Task: estimate the HSE result for SrCa₂Ga (space group #123) (remark: doubtful: it includes the strain energy of another functional's geometry).
Answer: formation energy -0.19 eV per atom